Simulation summary

Ca4La2As3O2 (space group I4/mmm), neutral O interstitial, 44-atom cell, from the pure elements by MACE-MPA-0 (machine-learned potential) → formation enthalpy -4.92 eV
Al3CuNi2 (space group P21/m), neutral O_i, vs. pure elements, 24 atoms/cell by r2SCAN+rVV10 → formation enthalpy -0.92 eV
Pt2YbB (space group P6222), neutral Vac_Yb, vs. pure elements, 36 atoms/cell by GGA-PBEsol → formation enthalpy 4.35 eV
Hf6C5 (space group R-3m), neutral C vacancy (3-fold site), 33-atom cell, C-rich by GAM (remark: doubtful: it includes the strain energy of another functional's geometry) → formation enthalpy 1.12 eV
SnZnCu2Se2Te2 (space group Fmm2), neutral Vac_Se, vs. pure elements, 32 atoms/cell by PET-OMat-S (machine-learned potential) → formation enthalpy 1.65 eV
Al2PAs (space group P-4m2), neutral As-on-P antisite, 32-atom cell, from the pure elements by WC (remark: doubtful: it includes the strain energy of another functional's geometry) → formation enthalpy 0.27 eV
TiNbMo6 (space group Amm2), neutral Mo vacancy (site 1 of 4), 32-atom cell, from the pure elements by GGA-PBEsol → formation enthalpy 4.36 eV
TaHf4SSe9 (space group P1), neutral Vac_Se (site 9 of 9), vs. pure elements, 30 atoms/cell by TM (remark: doubtful: it includes the strain energy of another functional's geometry) → formation enthalpy 3.21 eV
elemental silicon (space group Ia-3), neutral H_i, vs. pure elements, 32 atoms/cell by GGA-PBEsol → formation enthalpy 0.47 eV
Sn3Pd12W (space group P4/mmm), neutral Vac_Pd (site 3 of 5), vs. pure elements, 32 atoms/cell by HSE06 (remark: doubtful: it includes the strain energy of another functional's geometry) → formation enthalpy 1.57 eV
VWS2Se2 (space group P1), neutral Va_V (next to 1 S and 5 Se), vs. pure elements, 24 atoms/cell by rVV10 → formation enthalpy 3.72 eV
Ga3P2As (space group Cc), neutral Cu interstitial, 36-atom cell, from the pure elements by WC (remark: doubtful: it includes the strain energy of another functional's geometry) → formation enthalpy 2.02 eV
Y2IrIn (space group P4/mmm), neutral Y-on-Ir antisite, 32-atom cell, from the pure elements by GGA-PBEsol → formation enthalpy 2.40 eV
cubic manganic oxide, neutral Vac_O, in the oxygen-rich limit, using a cell of 40 atoms by r²SCAN → formation enthalpy 3.65 eV
CoFe4Ge2 (space group R-3m), neutral Vac_Ge, vs. pure elements, 28 atoms/cell by GGA-PBEsol → formation enthalpy 1.92 eV
Ca2Rh3P (space group R-3m), neutral P vacancy, 24-atom cell, from the pure elements by GGA-PBEsol → formation enthalpy 4.10 eV